First-principles data

Formula & Symmetry & System & Theory & Result \\
\hline
face-centered cubic platinum & - & uniaxial strain ε = +1% along [001] & MEAM (force field) & E(ε) − E(0) 0.701 meV/atom; tension-positive uniaxial stress 1.514 GPa \\
Zn4BeS4Te & R3m, rhombohedral & - & DFT-HSE06 & a-axis lattice constant 3.862 Å; cell parameter along the c axis 47.59 Å; density 4.267 g/cc; mean nearest-neighbour distance 2.306 Å; shortest bond length from Be to its first coordination sphere 2.080 Å; maximum first-shell Be–neighbour separation r_max 2.306 Å \\